crystal, symmetry, case, functional, result
4H-SiC, No. 186, "complex formed by a magnesium-on-silicon substitution and the oxygen interstitial (Mg_Si–O_i), 4H polytype, charge -1, spin 1/2, on the quasi-cubic site of Si, about Cs symmetry, nucleus: C with 3 Si at 1.82 to 1.84 Å and 1 Mg at 2.07 Å, 3.17 Å from the atom with the most spin", HSE06, carbon-13 contact hyperfine coupling 27.0 MHz; axial component b of the carbon-13 hyperfine tensor (A∥ = a + 2b) 5.78 MHz; Voronoi spin population of the atom 0.057 electrons; Ns↑ − Ns↓ in the atom's PAW sphere 0.005 electrons; p contribution to the site's PAW-sphere spin magnetisation 0.031 electrons
C, Fd-3m, "Si on C's site next to a vacancy of C, charge +1, spin 1/2, about C2h symmetry, nucleus: C with 4 C at 1.53 to 1.54 Å, 2.46 Å from the atom with the most spin, mean of 4 alike", PBEsol on HSE06 geometries, carbon-13 contact hyperfine coupling 5.48 MHz; axial component b of the carbon-13 hyperfine tensor (A∥ = a + 2b) 2.54 MHz; Voronoi spin population of the atom 0.017 electrons